Calculated properties

VBSe3 (R-3, #148)
functional: r²SCAN+rVV10
nearest-neighbour B–B distance: 1.71 angstrom
closest B–Se contact distance: 2.04 angstrom
closest V–Se contact distance: 2.53 angstrom

Tl2InPu3O12 (C2, #5)
functional: DFT-r2SCAN
closest Pu–O contact distance: 1.88 angstrom
closest In–O contact distance: 2.11 angstrom
closest Tl–O contact distance: 2.70 angstrom

Ta11Nb (Cmmm, #65)
functional: DFT-r2SCAN
closest Ta–Nb contact distance: 2.85 angstrom
nearest-neighbour Ta–Ta distance: 2.85 angstrom

WPt2Ag (P4/mmm, #123)
functional: DFT-r2SCAN
closest W–Pt contact distance: 2.72 angstrom
nearest-neighbour Ag–Ag distance: 2.81 angstrom

Fe2CoRhP2 (Pmc21)
functional: DFT-r2SCAN
closest Fe–P contact distance: 2.15 angstrom
closest Co–P contact distance: 2.19 angstrom
closest Rh–P contact distance: 2.32 angstrom

LaHfCo6B4 (Pmmm)
functional: DFT-r2SCAN
closest Co–B contact distance: 2.03 angstrom
closest Hf–Co contact distance: 2.82 angstrom
closest La–Co contact distance: 2.92 angstrom

K2NaRuCl6 (C2/m)
functional: r²SCAN+rVV10
closest Ru–Cl contact distance: 2.37 angstrom
closest Na–Cl contact distance: 2.67 angstrom
closest K–Cl contact distance: 3.10 angstrom

C20H14ClN (P-1, #2)
functional: r²SCAN+rVV10
closest C–H contact distance: 1.08 angstrom
closest C–N contact distance: 1.31 angstrom
nearest-neighbour C–C distance: 1.38 angstrom
closest C–Cl contact distance: 1.74 angstrom

ordered Ba0.5Sr0.5CuGe (P-3m1, #164)
functional: DFT-r2SCAN
closest Cu–Ge contact distance: 2.44 angstrom
closest Sr–Cu contact distance: 3.34 angstrom
closest Ba–Ge contact distance: 3.48 angstrom

CaAmO(BO3) (Pnma, #62)
functional: DFT-r2SCAN
closest B–O contact distance: 1.38 angstrom
closest Ca–O contact distance: 2.22 angstrom
closest Am–O contact distance: 2.27 angstrom

ordered Ta0.5Nb0.5Mo (P4/mmm, #123)
functional: DFT-r2SCAN
closest Nb–Mo contact distance: 2.79 angstrom
closest Ta–Mo contact distance: 2.79 angstrom

PdAuF6 (P-1, #2)
functional: DFT-r2SCAN
closest Pd–F contact distance: 1.91 angstrom
closest Au–F contact distance: 2.09 angstrom

LaNiZn2 (Cmcm, #63)
functional: DFT-r2SCAN
closest Ni–Zn contact distance: 2.54 angstrom
closest La–Ni contact distance: 2.60 angstrom

C17H17I2N2P (P-1)
functional: r²SCAN+rVV10
closest C–H contact distance: 1.08 angstrom
closest C–N contact distance: 1.35 angstrom
nearest-neighbour C–C distance: 1.36 angstrom
closest C–P contact distance: 1.83 angstrom
closest C–I contact distance: 2.09 angstrom
closest H–I contact distance: 2.83 angstrom

ordered Ta0.5Nb0.5Te2 (P-6m2, #187)
functional: r²SCAN+rVV10
closest Ta–Te contact distance: 2.80 angstrom
closest Nb–Te contact distance: 2.81 angstrom

Ta3V4Sn (P4/mmm, #123)
functional: DFT-r2SCAN
closest Ta–V contact distance: 2.72 angstrom
closest V–Sn contact distance: 2.81 angstrom

NbWNi14 (P4/mmm, #123)
functional: DFT-r2SCAN
nearest-neighbour Ni–Ni distance: 2.46 angstrom
closest W–Ni contact distance: 2.52 angstrom
closest Nb–Ni contact distance: 2.53 angstrom

HfTaAu (P4/nmm)
functional: DFT-r2SCAN
nearest-neighbour Ta–Ta distance: 2.83 angstrom
closest Hf–Au contact distance: 2.84 angstrom

CsRb2MnH6 (Fm-3m)
functional: DFT-r2SCAN
closest Mn–H contact distance: 1.66 angstrom
closest Cs–H contact distance: 2.80 angstrom
closest Rb–H contact distance: 3.20 angstrom

K3Fe(SO4)3 (R-3, #148)
functional: r²SCAN+U
closest S–O contact distance: 1.45 angstrom
closest Fe–O contact distance: 2.01 angstrom
closest K–O contact distance: 2.67 angstrom

VAlB4 (Immm, #71)
functional: DFT-r2SCAN
nearest-neighbour B–B distance: 1.69 angstrom
closest Al–B contact distance: 2.34 angstrom
closest V–B contact distance: 2.35 angstrom

alpha-BiBr
functional: r²SCAN+rVV10
closest Bi–Br contact distance: 2.91 angstrom
nearest-neighbour Bi–Bi distance: 3.00 angstrom

Mg5SnO4(BO3)2 (C2/m, #12)
functional: DFT-r2SCAN
closest B–O contact distance: 1.37 angstrom
closest Mg–O contact distance: 1.96 angstrom
closest Sn–O contact distance: 2.00 angstrom

TlCd2MnBr8 (P-1)
functional: r²SCAN+U+rVV10
closest Mn–Br contact distance: 2.51 angstrom
closest Cd–Br contact distance: 2.53 angstrom
closest Tl–Br contact distance: 3.30 angstrom

W4Rh5Cu (Pmmm, #47)
functional: DFT-r2SCAN
nearest-neighbour Rh–Rh distance: 2.65 angstrom
closest W–Cu contact distance: 2.65 angstrom
closest W–Rh contact distance: 2.70 angstrom

BaSnSiS4 (P2_1/m, #11)
functional: r²SCAN+rVV10
closest Si–S contact distance: 2.11 angstrom
closest Sn–S contact distance: 2.67 angstrom
closest Ba–S contact distance: 3.14 angstrom

ZrNbAl4 (F-43m, #216)
functional: DFT-r2SCAN
nearest-neighbour Al–Al distance: 2.60 angstrom
closest Nb–Al contact distance: 3.05 angstrom
closest Zr–Al contact distance: 3.05 angstrom

NaBi2Cl7 (P-1)
functional: r²SCAN+rVV10
closest Bi–Cl contact distance: 2.59 angstrom
closest Na–Cl contact distance: 2.87 angstrom

LiEuMo2O8 (P2/c, #13)
functional: DFT-r2SCAN
closest Mo–O contact distance: 1.76 angstrom
closest Li–O contact distance: 2.03 angstrom
closest Eu–O contact distance: 2.25 angstrom

CsCu2TaS4 (Ama2, #40)
functional: r²SCAN+rVV10
closest Ta–S contact distance: 2.28 angstrom
closest Cu–S contact distance: 2.31 angstrom
closest Cs–S contact distance: 3.56 angstrom

Sr3Pt2Sb4 (C2/m, #12)
functional: r²SCAN+rVV10
closest Pt–Sb contact distance: 2.64 angstrom
closest Sr–Sb contact distance: 3.39 angstrom

LaAu5Ge2 (Immm, #71)
functional: DFT-r2SCAN
closest Au–Ge contact distance: 2.48 angstrom
closest La–Ge contact distance: 3.37 angstrom